DFT results

[MACE-MPA-0 (machine-learned potential)] CaTaNi4Pd2 in P-4m2: E_mix (ref. CaTaPd6 and CaTaNi6, both P4/mmm) = 29.99 meV per atom